First-principles data

crystal	symmetry	system	method	work function [eV]
TiMoN	Imma	(100) surface, 8.3 Å film	r²SCAN	3.5
Ag-Cu-In compound AgCuIn₄	Cmme	(110) facet, t_film = 7.0 Å	optB88-vdW	4.3